Simulation summary

With DFT (PBEsol), we obtain for the (10-11) surface of trigonal Tb2O3 in P-3m1 (8.3 Å slab) a surface energy per unit area of 1.45 J/m^2.
Calculations on the (10-10) surface of trigonal Ni2InGa2 in P-3m1 (11.0 Å slab) with DFT (PBEsol) yield a surface energy per unit area of 1.63 J/m^2.